{"compound": "amorphous Si0.94Zr0.06OxNy (N/(N+O) = 0.93)", "method": "DFT (r2SCAN)", "remark": "a learned potential made the glass", "static relative permittivity": 9.034}
{"compound": "amorphous As30Ge35Se35", "method": "r2SCAN with HSE06's shift", "remark": "a learned potential made the glass; this method failed a lab check: Tauc gap, between like materials", "computed Tauc band gap [eV]": 0.934}
{"compound": "amorphous Ga95In5 oxide", "method": "r2SCAN+rVV10", "remark": "a learned potential made the glass", "harmonic vibrational heat capacity per unit mass at 500 K [J/g·K]": 0.574, "harmonic vibrational heat capacity per unit mass at 600 K [J/g·K]": 0.595}
{"compound": "amorphous Si75P25 oxide", "method": "r2SCAN+rVV10", "remark": "a learned potential made the glass", "harmonic vibrational heat capacity per unit mass at 500 K [J/g·K]": 0.963, "harmonic vibrational heat capacity per unit mass at 600 K [J/g·K]": 1.03}
{"compound": "amorphous Y35Si30B20Al15 oxide", "method": "r2SCAN+rVV10", "remark": "a learned potential made the glass", "specific mass [g/cc]": 3.57}
{"compound": "amorphous C0.59Si0.35H0.06 (2.632 g/cc)", "method": "r2SCAN+rVV10", "remark": "a learned potential made the glass", "Young modulus [GPa]": 243.476, "average bond distance [Å]": 1.816, "ΔE_f [eV per atom]": 0.345, "pressure [GPa]": -1.321}
{"compound": "amorphous Hf0.54Al0.23Si0.23OxNy (N/(N+O) = 0.5)", "method": "r2SCAN+rVV10", "remark": "a learned potential made the glass", "harmonic vibrational heat capacity per unit mass at 100 K [J/g·K]": 0.124, "harmonic vibrational heat capacity per unit mass at 150 K [J/g·K]": 0.189, "harmonic vibrational heat capacity per unit mass at 200 K [J/g·K]": 0.245, "harmonic vibrational heat capacity per unit mass at 250 K [J/g·K]": 0.290, "harmonic vibrational heat capacity per unit mass at 300 K [J/g·K]": 0.326, "harmonic vibrational heat capacity per unit mass at 400 K [J/g·K]": 0.375}
{"compound": "amorphous Ta0.52Ba0.19Ti0.17W0.12O2.19", "method": "r2SCAN+rVV10", "remark": "a learned potential made the glass", "high-frequency dielectric constant ε_∞": 3.98, "static relative permittivity": 17.7}